Computed values

With PBE, we obtain for CoFe(100) (space group Cmmm) (5.6 Å film) a mean distance to the nearest neighbour of 2.369 Å, a distance between the film's outermost nuclei of 4.200 Å and a shortest distance between two atoms of 2.358 Å.

With PBE, we obtain for CaTa2O6(100) (space group P42/mnm) (7.4 Å film) a mean distance to the nearest neighbour of 1.953 Å, a distance between the film's outermost nuclei of 7.285 Å and a shortest distance between two atoms of 1.818 Å.

Calculations on ordered W0.2Mo0.8(100) (space group C2/m) (6.5 Å film) with PBE yield a mean distance to the nearest neighbour of 2.609 Å, a distance between the film's outermost nuclei of 4.857 Å and a shortest distance between two atoms of 2.581 Å.

With PBE, we obtain for the (110) surface of V (space group Im-3m) (6.4 Å film) a mean distance to the nearest neighbour of 2.528 Å, a distance between the film's outermost nuclei of 4.072 Å and a shortest distance between two atoms of 2.528 Å.

With r²SCAN, we obtain for Nb2Mo3(100) (space group C2/m) (19.4 Å film) a mean distance to the nearest neighbour of 2.676 Å, a distance between the film's outermost nuclei of 17.87 Å and a shortest distance between two atoms of 2.528 Å.

With PBE, we obtain for Ga2AlP2Sb(11-20) (space group P3m1) (4.1 Å film) a mean distance to the nearest neighbour of 2.369 Å, a distance between the film's outermost nuclei of 3.105 Å and a shortest distance between two atoms of 2.305 Å.

Calculations on the (110) surface of chalcopyrite AgGaS2 (space group I-42d) (6.1 Å film) with PBE yield a mean distance to the nearest neighbour of 2.321 Å, a distance between the film's outermost nuclei of 4.861 Å and a shortest distance between two atoms of 2.212 Å.

With PBEsol, we obtain for the (11-20) surface of AlGaN2 (space group P3m1) (6.3 Å film) a mean distance to the nearest neighbour of 1.843 Å, a distance between the film's outermost nuclei of 4.821 Å and a shortest distance between two atoms of 1.797 Å.

Calculations on the (010) surface of Cd3Se2S (space group Cmc21) (7.4 Å film) with r²SCAN yield a mean distance to the nearest neighbour of 2.533 Å, a distance between the film's outermost nuclei of 5.553 Å and a shortest distance between two atoms of 2.431 Å.

With PBEsol, we obtain for the (100) surface of GeSc2S4 (space group I-4m2) (7.8 Å film) a mean distance to the nearest neighbour of 2.465 Å, a distance between the film's outermost nuclei of 5.922 Å and a shortest distance between two atoms of 2.383 Å.

With PBEsol, we obtain for TiNbRu4Al2(10-10) (space group R-3m) (3.7 Å film) a mean distance to the nearest neighbour of 2.445 Å, a distance between the film's outermost nuclei of 2.630 Å and a shortest distance between two atoms of 2.222 Å.

With PBE+D3(BJ), we obtain for a nanosheet of SnMoS4 (space group Cm) (1 layer) a mean distance to the nearest neighbour of 2.453 Å, a height between the outermost atoms of 3.137 Å, a lattice constant a of 3.294 Å and a lattice constant b of 6.231 Å.

Calculations on a nanosheet of AlGa2Se2S with PBE yield a mean distance to the nearest neighbour of 2.413 Å, a height between the outermost atoms of 4.979 Å, a lattice constant a of 3.748 Å, a lattice constant b of 19.45 Å, a mean distance from Ga to its 4 nearest neighbours of 2.465 Å and a mean distance from Al to its 4 nearest neighbours of 2.466 Å.

Calculations on InScO3(001) (space group C2/m) (6.6 Å film) with PBEsol yield a mean distance to the nearest neighbour of 2.094 Å, a distance between the film's outermost nuclei of 4.372 Å and a shortest distance between two atoms of 2.043 Å.

Calculations on the (100) surface of PdSe2 (space group Pa-3) (6.2 Å film) with PBEsol yield a mean distance to the nearest neighbour of 2.465 Å, a distance between the film's outermost nuclei of 4.627 Å and a shortest distance between two atoms of 2.440 Å.

Calculations on NiZnGa4(100) (space group C2/m) (13.3 Å film) with PBEsol yield a mean distance to the nearest neighbour of 2.412 Å, a distance between the film's outermost nuclei of 11.52 Å and a shortest distance between two atoms of 2.328 Å.